First-principles data

At the PBEsol level, molybdenum diphosphide [Cmc21, orthorhombic] (shear strain of +6.75% between the [001] and [010] directions) shows a density of states N(E) averaged over approximately EF ± 0.2 eV of 0.175 states/eV per atom, an intraband plasma frequency ωp (isotropic average) of 2.103 eV, a product of resistivity and electron mean free path, averaged over directions of 44.74 10⁻¹⁶ Ω m², an elastic strain energy of 32.24 meV atom⁻¹ and a τ of 10.55 GPa.

According to HSE06, ordered Ga0.5Al0.5N [R3m, rhombohedral] ((0001) in-plane biaxial strain of +1%) has a calculated energy gap of 3.9 eV.

At the r2SCAN level, W3Zn [Pm-3n, cubic] shows a formation energy per atom of 0.2 eV atom⁻¹.

At the PBEsol level, HfTa5N6 [P-6m2, hexagonal] (fixed HfZr5N6 cell) shows a resistivity ρ at 300 K of 60 micro-ohm cm.